PBEsol predicts that the band of the O-H stretch of hydrogen-bonded OH bonded to Si (the lower in wavenumber of 2 such; one mode per cell) at the reacting site after the step Ru(chd)(CO)3 → Ru(chd)(CO)2* + CO (chd = 1,3-cyclohexadiene) on α-cristobalite SiO2(101) slab bearing 4.9 single silanols (≡Si-OH) per square nanometer of surface (cell area 1.6 nm²) (remark: not checked against measurements; the product may have lower forms) has an infrared intensity (per cell, field normal to the surface) of 240 km/mol.